Calculated properties

crystal; symmetry; theory; remark; E_f [eV/atom]
Ga₃Al₂Bi₅; C2; DFT-HSE06; -; -0.04
VPd₂; Cmcm; MACE-MPA-0 (machine-learned potential); -; -0.24
MgSnAsSb; R3m; DFT-HSE06; doubtful: it includes the strain energy of another functional's geometry; -0.30
BaSrMgB₂S₆; Cm; DFT-PBEsol; -; -1.27
Sc₂RuPd; P4/mmm; RPA@PBEsol; doubtful: it includes the strain energy of another functional's geometry; -0.82
AgInSn; Pmc2₁; DFT-r2SCAN; -; 0.04
K₂GaAlO₄; P2/m; RPA@r2SCAN; -; -2.31
SrNiLiGa; R3m; MACE-MPA-0 (machine-learned potential); -; -0.29